DFT results

compound	case	functional	remark	harm. freq. [cm⁻¹]
SiO2(101) (α-cristobalite, 4.9 NH2/nm²)	band of the N-H stretch of weakly hydrogen-bonded NH2 bonded to Hf and Si (the higher in wavenumber of 2 such; one mode per cell) at the reacting site after the step N-H* + Hf(NEtMe)4 → N-Hf(NEtMe)3* + HNEtMe, 1.6 nm² cell	PBEsol	such values missed their lab check in r2SCAN+rVV10; one of several forms of this termination; the product may have lower forms	3333
β-Si3N4(10-10) with 4.5 NH2 and 4.5 NH per nm²	gain peak (mostly the N-H stretch of weakly hydrogen-bonded NH bonded to two Si; the 3rd highest in wavenumber of 3 such) in the infrared difference spectrum (after less before, reacting groups only, field normal to the surface, 20 cm-1 line width) of the step N-H* + HfCl4 → N-HfCl3* + HCl, 1.3 nm² cell	r2SCAN+rVV10	such values missed their lab check in r2SCAN+rVV10; the product may have lower forms	3470